Simulation summary

With r²SCAN+rVV10 with HSE06 band edges, we obtain for a Se vacancy defect in AlCdAsSe (R3m, No. 160) an ε(2+/0) − Ev of 0.39 eV and an Ec − ε(2+/0) of 1.61 eV. With DD-RSH-CAM, we obtain for a substitutional Co impurity at the Sn site in copper aluminum tin selenide CuAlSnSe₄ (I4̄, No. 82) (remark: further charges may be stable) an ε(0/2-) − Ev of 0.73 eV and an Ec − ε(0/2-) of 1.25 eV. Calculations on interstitial H in SrMg2Bi2 (P-3m1) with DD-RSH-CAM yield an ε(1+/1-) − Ev of 0.27 eV and an Ec − ε(1+/1-) of 1.00 eV. With r²SCAN with HSE06 band edges, we obtain for a substitutional Mn impurity at the Sn site in AgSnO₅As (C2/c, No. 15) (remark: further charges may be stable) an ε(0/1-) − Ev of 1.38 eV and an Ec − ε(0/1-) of 0.91 eV. With r²SCAN with HSE06 band edges, we obtain for antisite Sb on the S sublattice in monoclinic NaSbS₂ (C2/c, No. 15) an ε(0/1-) − Ev of 0.26 eV and an Ec − ε(0/1-) of 1.31 eV. Calculations on Sr on Ba's site in Ba2SrWO6 (R-3) with hybrid DFT (HSE06) yield an ε(2+/0) − Ev of 1.03 eV and an Ec − ε(2+/0) of 3.40 eV. With DD-RSH-CAM, we obtain for Ga on Zn's site in Zn2GaPN4 (I-4) (site 2a at 0 0 0) an ε(1+/0) − Ev of 4.42 eV and an Ec − ε(1+/0) of 0.04 eV. With hybrid DFT (HSE06), we obtain for the H-Si pair (Hᵢ–Si(Hf)) in o-HfO₂ (Pca2₁, No. 29) an ε(1+/1-) − Ev of 3.67 eV and an Ec − ε(1+/1-) of 2.41 eV. With r²SCAN with HSE06 band edges, we obtain for Al on Cd's site in CdAl4As4Se (R3m) an ε(1+/0) − Ev of 2.19 eV and an Ec − ε(1+/0) of 0.04 eV. With hybrid DFT (HSE06), we obtain for a substitutional Cl impurity at the O site in podlesnoite (BaCa₂C₂O₆F₂) (Wyckoff position 8g (0.14, 0.63, 0.25)) an ε(1+/1-) − Ev of 3.28 eV and an Ec − ε(1+/1-) of 3.49 eV. Calculations on Ga on Sn's site next to In on Sn's site in rutile SnO2 (P42/mnm) with PBE0 (remark: the host may rearrange around Ga_Sn–In_Sn(0)) yield an ε(0/1-) − Ev of 1.38 eV. Calculations on Mo vacancy in W2MoSe6 (P-6m2) with hybrid DFT (HSE06) yield an ε(1+/0) − Ev of 0.13 eV, an Ec − ε(1+/0) of 1.40 eV, an ε(0/1-) − Ev of 0.45 eV, an Ec − ε(0/1-) of 1.08 eV, an ε(1-/2-) − Ev of 1.00 eV and an Ec − ε(1-/2-) of 0.53 eV. With r²SCAN with HSE06 band edges, we obtain for Ho on Ca's site in CaPdP2O7 (Imma) (remark: 4f levels left out) an ε(1+/0) − Ev of 2.08 eV and an Ec − ε(1+/0) of 0.29 eV. Calculations on a substitutional Tm impurity at the Zn site in ordered Mg₀.₂₅Zn₀.₇₅O (Pmn2₁, No. 31) (Wyck. 4b, frac. coords. 0.25 0.33 0.5) with r²SCAN with HSE06 band edges (remark: 4f levels left out) yield an ε(1+/0) − Ev of 3.15 eV and an Ec − ε(1+/0) of 0.06 eV. Calculations on a substitutional Nd impurity at the Zn site in zinc aluminum telluride ZnAl₂Te₄ (I4̄, No. 82) with r²SCAN+rVV10 with HSE06 band edges (remark: 4f levels left out) yield an ε(1+/0) − Ev of 1.76 eV and an Ec − ε(1+/0) of 0.68 eV. Calculations on a substitutional F impurity at the Te site in silver magnesium indium telluride AgMg₂InTe₄ (I4̄2m, No. 121) with hybrid DFT (HSE06) (remark: further charges may be stable) yield an ε(1+/1-) − Ev of 1.27 eV and an Ec − ε(1+/1-) of 0.79 eV. Calculations on antisite Ca on the K sublattice in C₁₂H₁₆CaK₂N₁₂O₁₆ (C2/m, No. 12) with hybrid DFT (HSE06) (remark: further charges may be stable) yield an ε(1+/0) − Ev of 5.46 eV and an Ec − ε(1+/0) of 0.74 eV. With hybrid DFT (HSE06), we obtain for Al vacancy in InAlN2 (I-42d) an ε(3+/2+) − Ev of 0.86 eV, an Ec − ε(3+/2+) of 1.68 eV, an ε(2+/1+) − Ev of 1.38 eV, an Ec − ε(2+/1+) of 1.15 eV, an ε(1+/0) − Ev of 1.81 eV and an Ec − ε(1+/0) of 0.73 eV. Calculations on a substitutional Mg impurity at the In site in chalcopyrite In₀.₅Ga₀.₅P (I4̄2d, No. 122) with r²SCAN with HSE06 band edges yield an ε(0/1-) − Ev of 0.04 eV and an Ec − ε(0/1-) of 1.93 eV. With hybrid DFT (HSE06), we obtain for a substitutional Sm impurity at the Ga site in Ga₃O₇P (R3m, No. 160) (remark: further charges may be stable; 4f levels left out) an ε(2+/0) − Ev of 1.22 eV and an Ec − ε(2+/0) of 4.21 eV. With hybrid DFT (HSE06), we obtain for a substitutional Nd impurity at the Cd site in ordered Cd₀.₂Zn₀.₈Se (R3m, No. 160) (remark: 4f levels left out) an ε(1+/0) − Ev of 1.89 eV and an Ec − ε(1+/0) of 0.02 eV. Calculations on a substitutional Nb impurity at the Ti site in tetragonal TiSrO₃ with r²SCAN with HSE06 band edges (remark: further charges may be stable; By its imaginary polar vibration the perfect crystal would distort at 0 K, and these numbers are for the undistorted form) yield an ε(1+/0) − Ev of 3.38 eV and an Ec − ε(1+/0) of 0.00 eV. Calculations on the C-S pair (Cᵢ–S(C)) in 4H-SiC with DFT (r2SCAN) (remark: S_C–C_i(0) has rearranged away from the named sites; S_C–C_i(-1) has rearranged away from the named sites) yield an ε(0/1-) − Ev of 2.51 eV. Calculations on Zr on In's site in ZnIn2SnP4 (I-42m) with r²SCAN with HSE06 band edges (remark: further charges may be stable) yield an ε(1+/0) − Ev of 1.12 eV and an Ec − ε(1+/0) of 0.33 eV. With DFT (r2SCAN), we obtain for the vacancy-Al pair (Vac(O)–Al(Si)) in sinoite (Si₂N₂O) (remark: at or just beyond a band edge in HSE06) an ε(1-/2-) − Ev of 6.00 eV. Calculations on S on As's site in Ca4As3 (Pbam) (site 8i at 0.16 0.18 0.23) with r²SCAN+rVV10 with HSE06 band edges (remark: further charges may be stable) yield an ε(1+/0) − Ev of 0.85 eV and an Ec − ε(1+/0) of 0.28 eV. Calculations on a Bi self-interstitial in sillenite TiBi₁₂O₂₀ with hybrid DFT (HSE06) yield an ε(3+/1+) − Ev of 2.57 eV and an Ec − ε(3+/1+) of 0.96 eV. Calculations on a vacancy of Al next to interstitial H in theta-Al2O3 (C2/m) with DFT (r2SCAN) (remark: v_Al–H_i(-4) may not be converged) yield an ε(2-/4-) − Ev of 5.42 eV. Calculations on a tungsten divacancy (Vac(W)–Vac(W)) in 2H-WSe₂ with hybrid DFT (HSE06) (remark: v_W–v_W(-3) may not be converged) yield an ε(2-/3-) − Ev of 1.37 eV and an Ec − ε(2-/3-) of 0.08 eV. Calculations on a substitutional Ni impurity at the Ta site in strontium cobalt tantalum oxide Sr₂CoTaO₆ (Fm3̄m, No. 225) with r²SCAN with HSE06 band edges (remark: further charges may be stable) yield an ε(1-/2-) − Ev of 1.88 eV, an Ec − ε(1-/2-) of 2.10 eV, an ε(2-/3-) − Ev of 2.17 eV and an Ec − ε(2-/3-) of 1.81 eV. Calculations on a Cd vacancy defect in PtCdGeO₅ (C2/c, No. 15) with hybrid DFT (HSE06) (remark: further charges may be stable) yield an ε(1-/2-) − Ev of 1.08 eV and an Ec − ε(1-/2-) of 1.29 eV. Calculations on a substitutional Cr impurity at the Cd site in ordered CdTe₀.₂S₀.₈ (I4̄m2, No. 119) (at (0, 0, 0), Wyckoff 2a) with r²SCAN+rVV10 with HSE06 band edges yield an ε(1+/0) − Ev of 0.40 eV and an Ec − ε(1+/0) of 0.98 eV.